elementary step HCHO* → CH2* + O* on (CH3)3CN-covered Mo(110) with 2.9 preadsorbed (CH3)3CN per nm², 1.75 nm² cell by RPBE//rev-vdW-DF2 (remark: any barrier to entering the layer is left out) -> saddle-point energy with respect to the gaseous reactant -0.59 eV
dissociation of adsorbed RuO4 into adsorbed RuO3 and O on H-precovered Ru(10-15) (14.8 H atoms per nm²), 1.35 nm² cell by r2SCAN+rVV10//rev-vdW-DF2 (remark: the same calculation in rev-vdW-DF2 missed its lab check on clean surfaces' barriers; the layer has a lower arrangement that the search missed; further bonds break past the saddle) -> saddle-point energy with respect to the gaseous reactant -4.98 eV, coverage-induced shift of the transition-state energy from its clean-surface value, both relative to the gas phase 2.27 eV
reaction N2H4* → NH2NH* + H* on Ir(211) precovered with 1.6 hfac per nm², 1.82 nm² cell, hfac: hexafluoroacetylacetonate by r2SCAN+rVV10//rev-vdW-DF2 (remark: the same calculation in rev-vdW-DF2 missed its lab check on clean surfaces' barriers; any barrier to entering the layer is left out) -> saddle-point energy with respect to the gaseous reactant -1.95 eV
the reaction H2O2* → 2 OH* on Rh(111) precovered with 9.9 CO per nm², 1.01 nm² cell by optB88-vdW//rev-vdW-DF2 (remark: the same calculation in rev-vdW-DF2 missed its lab check on clean surfaces' barriers; any barrier to entering the layer is left out) -> saddle-point energy with respect to the gaseous reactant -0.59 eV